crystal  symmetry  system  theory  result
kesterite-type Cu2ZnSnS4  -  -3% uniaxial deformation along [001]  B1WC  calculated band gap 1.18 eV
LiScNiSi  F-43m  -  hybrid DFT (HSE06)  me* 0.63 mₑ
SnSi7  R3  cell parameters taken from GeSi7  GFN1-xTB (tight binding)  density of electronic states g(E) within roughly 0.2 eV on either side of the Fermi level 0.142 states/eV per atom
ZnHfO3  R-3  -  DFT-PBEsol  lowest optical phonon frequency at Γ (imaginary shown as negative) 107.1 cm^-1; one-third of the trace of the high-frequency dielectric tensor 4.774; zero-frequency electronic refractive index (directional average) 2.185; double refraction (ne − no) -0.132